Within DFT-r2SCAN, substitutional silicon on the phosphorus site (site 4 of 6) in monoclinic Al2GaP3 (Pm, #6) (1 out of 12) is found to have a substitution energy E_sub of 2.31 eV.
Ag substituting for Ru in RuB (P-6m2) (1 in 18) was studied in MACE-MPA-0 (machine-learned potential), where its substitution energy E_sub equals 2.66 eV.
Substitutional niobium on the nickel site in L10 NiPt (1 out of 16) was studied in DFT-PBEsol, where its substitution energy E_sub equals -2.10 eV.
Li substituting for Cu in TiAgCu4 (F-43m) (1 in 16) was studied in DFT-HSE06, where its substitution energy E_sub equals 0.04 eV.
Within MS0, substitutional sulfur on the selenium site in tetragonal Ga2Se2Te (I41md, #109) (1 out of 12) (remark: doubtful: it includes the strain energy of another functional's geometry) is found to have a substitution energy E_sub of -0.23 eV.
Within DFT-HSE06, substitutional mercury on the gallium site (site 2 of 3) in orthorhombic Ca2Ga4SiZn3 (C222, #21) (1 out of 12) (remark: doubtful) is found to have a substitution energy E_sub of 0.30 eV.
Within SevenNet-0 (machine-learned potential), substitutional platinum on the iridium site (14-fold site) in tetragonal Al4Ir2NiRu (P4mm, #99) (1 out of 8) is found to have a substitution energy E_sub of -0.26 eV.
Substitutional nitrogen on the oxygen site in orthorhombic ClH2LiO (Pmma, #51) (1 out of 8) was studied in BEEF-vdW (remark: doubtful: it includes the strain energy of another functional's geometry), where its substitution energy E_sub equals 4.32 eV.
Substitutional hafnium on the gallium site (6-fold site) in β-Ga2O3 (C2/m, #12) (1 out of 12) was studied in DFT-HSE06, where its substitution energy E_sub equals -2.26 eV.
Within DFT-r2SCAN, substitutional iridium on the cobalt site (next to 4 Co and 8 Pt) in tetragonal Co3FePt4 (I4/mmm, #139) (1 out of 12) (remark: doubtful: it includes the strain energy of another functional's geometry) is found to have a substitution energy E_sub of 0.54 eV.
Within PET-OMAD-S (machine-learned potential), substitutional beryllium on the tin site in A15 SnTa3 (1 out of 8) is found to have a substitution energy E_sub of 1.01 eV.
Substitutional thallium on the mercury site in trigonal HgMgSe3Zn (P3m1, #156) (1 out of 4) was studied in DFT-PBEsol, where its substitution energy E_sub equals 0.56 eV.
Substitutional aluminum on the boron site in CrB-type BW (1 out of 14) was studied in DFT-PBEsol, where its substitution energy E_sub equals 3.03 eV.
Substitutional titanium on the zirconium site (site 2 of 3) in tetragonal Al2Zr3 (P42/mnm, #136) (1 out of 24) was studied in DFT-PBEsol, where its substitution energy E_sub equals 0.41 eV.
Within MACE-MPA-0 (machine-learned potential), substitutional bromine on the tellurium site (next to 1 Ti and 2 Zr) in monoclinic HfTe8TiZr2 (P2/m, #10) (1 out of 16) (remark: doubtful: it includes the strain energy of another functional's geometry) is found to have a substitution energy E_sub of -0.82 eV.
Na substituting for Ni in Ni2SiO4 (Fd-3m) (1 in 16) was studied in BEEF-vdW (remark: doubtful: it includes the strain energy of another functional's geometry), where its substitution energy E_sub equals -1.28 eV.
Substitutional antimony on the selenium site (next to 1 In) in trigonal InSe3Y (P3m1, #156) (1 out of 27) was studied in r2SCAN+rVV10, where its substitution energy E_sub equals 2.91 eV.
Within DFT-PBEsol, substitutional copper on the iron site in tetragonal Co4FeGa3 (P4/mmm, #123) (1 out of 4) is found to have a substitution energy E_sub of 0.56 eV.
Within DFT-HSE06, substitutional titanium on the bismuth site in monoclinic BiBrO2Sr (P21/m, #11) (1 out of 6) is found to have a substitution energy E_sub of -3.69 eV.
Within DFT-PBEsol, substitutional cadmium on the indium site (site 3 of 3) in tetragonal In6Ni (P4/mmm, #123) (1 out of 24) (remark: doubtful: the cells may differ in a second way, such as a distortion that only some of them made, so their differences needn't come from the stated change) is found to have a substitution energy E_sub of 0.06 eV.
Within DFT-PBEsol, substitutional selenium on the iodine site in a sheet of CaITeTl (1 out of 9) is found to have a substitution energy E_sub of 1.94 eV.
Substitutional tin on the phosphorus site (site 3 of 3) in monoclinic AlIn5P6 (C2, #5) (1 out of 18) was studied in DFT-HSE06 (remark: doubtful: it includes the strain energy of another functional's geometry), where its substitution energy E_sub equals 2.45 eV.
Within DFT-r2SCAN, substitutional tin on the aluminum site (8-fold site) in orthorhombic Al3Pd5 (Pbam, #55) (1 out of 12) is found to have a substitution energy E_sub of 1.55 eV.
Substitutional iron on the copper site in cubic CoCuScSn (F-43m, #216) (1 out of 8) was studied in PET-OMat-S (machine-learned potential), where its substitution energy E_sub equals 0.04 eV.